compound; symmetry; system; functional; result
TiMoSe4; Cm; sheet, 1 layer; DFT-LDA; calculated E_gap 0.00 eV
Hg1 Yb1; Pm-3m, cubic; (110)-oriented surface, 7.8 Å thin film; GGA-PBEsol; γ_surf 0.89 J/m^2